Calculated properties

| Formula | Space group | Method | 450 nm reflectance [%] | 550 nm reflectance [%] | 633 nm reflectance [%] | 650 nm reflectance [%] |
|---|---|---|---|---|---|---|
| ZnCu₃Pt₂ | Cmmm | r2SCAN | 56 | 61 | 62 | 63 |
| CaPdAl2 | Cmcm | r2SCAN | 49 | 48 | 54 | 56 |
| ZnIrRuV | F4̄3m | r2SCAN | 69 | 66 | 65 | 65 |
| AlAgMgSc | F4̄3m | r2SCAN | 41 | 46 | 52 | 52 |
| Ga2Al3 | R-3m | r2SCAN | 93 | 93 | 92 | 92 |
| CuPd₆Ba₂P | R3̄m | r2SCAN | 53 | 47 | 46 | 47 |
| Sc₄SiSeS₂ | P2/m | r2SCAN | 32 | 39 | 36 | 35 |
| LaAgGa | Imm2 | r2SCAN | 53 | 56 | 58 | 58 |
| SnIn₂Ag₉ | P4/mmm | r2SCAN | 62 | 80 | 88 | 89 |
| Ba2Mg4SnGe3 | P-4m2 | r2SCAN | 51 | 43 | 38 | 38 |
| Rh2Se3 | R-3c | r2SCAN | 52 | 52 | 49 | 49 |
| Ru5GeSi4 | P4/mmm | r2SCAN | 43 | 40 | 40 | 40 |
| Y₃Sr | P6̄m2 | r2SCAN | 56 | 57 | 54 | 54 |
| SrRh2P4 | I4/mmm | r2SCAN | 38 | 43 | 41 | 40 |
| Zn₉Pt₂Sc₃ | Immm | r2SCAN | 47 | 59 | 62 | 63 |
| Rh5CuZn4 | P4/mmm | r2SCAN | 54 | 50 | 50 | 52 |